r2SCAN+D3(BJ) gives monoclinic GeAs a mean separation ⟨d⟩ between germanium and its 4 closest neighbors of 2.453 angstrom. HSE06 gives Zn8Sn3GeO16 (space group Cm, #8) a mean separation ⟨d⟩ between germanium and its 4 closest neighbors of 1.778 angstrom and a mean separation ⟨d⟩ between tin and its 4 closest neighbors of 1.958 angstrom. HSE06 gives In4SiGe3O14 (space group P1, #1) a mean separation ⟨d⟩ between germanium and its 4 closest neighbors of 1.739 angstrom.